{"compound": "CoPd2CuSn4", "space_group": "P3m1", "system": "on the lattice of CoAu2CuSn4", "method": "r²SCAN", "mean density of states in a window of roughly ±0.2 eV centred on E_F [states/eV per atom]": 0.579}
{"compound": "AgCu", "space_group": "P4/mmm", "method": "PBEsol", "mean density of states in a window of roughly ±0.2 eV centred on E_F [states/eV per atom]": 0.287, "mean magnitude of the group velocity on the Fermi surface [10⁵ m/s]": 10.01, "G_Hill [GPa]": 43.22, "modulus of elasticity (Hill average) [GPa]": 117.4, "elastic stiffness constant C11 [GPa]": 210.8, "elastic stiffness constant C12 [GPa]": 85.87}
{"compound": "NbW7 intermetallic", "space_group": "P4/mmm", "system": "+3.6% uniaxial strain along [110]", "method": "HSE06", "mean density of states in a window of roughly ±0.2 eV centred on E_F [states/eV per atom]": 0.295, "strain energy E_s [meV per atom]": 27.77, "uniaxial stress (+ tensile, − compressive) [GPa]": 14.83}
{"compound": "Sr3Mg3In2Ga intermetallic", "space_group": "P-62m", "system": "on the lattice of Ca3Mg3In2Ga", "method": "r2SCAN+SOC", "remark": "doubtful", "mean density of states in a window of roughly ±0.2 eV centred on E_F [states/eV per atom]": 0.549}
{"compound": "MgPt2Al intermetallic", "space_group": "P4/mmm", "method": "PBEsol", "mean density of states in a window of roughly ±0.2 eV centred on E_F [states/eV per atom]": 0.280, "mean magnitude of the group velocity on the Fermi surface [10⁵ m/s]": 7.453, "G_Hill [GPa]": 68.69, "modulus of elasticity (Hill average) [GPa]": 180.3, "elastic stiffness constant C11 [GPa]": 251.0, "elastic stiffness constant C12 [GPa]": 96.74}
{"compound": "ZrVCu2Pb4", "space_group": "P4mm", "method": "r²SCAN", "mean density of states in a window of roughly ±0.2 eV centred on E_F [states/eV per atom]": 0.514, "spin polarisation of the electronic states near the Fermi level [%]": 18.48, "elastic stiffness constant C11 [GPa]": 114.0, "elastic stiffness constant C12 [GPa]": 55.59, "elastic stiffness constant C13 [GPa]": 53.20, "elastic stiffness constant C33 [GPa]": 110.4}
{"compound": "LaMnSb2", "space_group": "P4/nmm", "method": "LAK", "mean density of states in a window of roughly ±0.2 eV centred on E_F [states/eV per atom]": 0.644, "largest local spin magnetic moment μ_spin [μ_B]": 4.047}
{"compound": "TiTaCo3Ir", "space_group": "R3m", "method": "LDA", "mean density of states in a window of roughly ±0.2 eV centred on E_F [states/eV per atom]": 1.528, "largest local spin magnetic moment μ_spin [μ_B]": 0.000}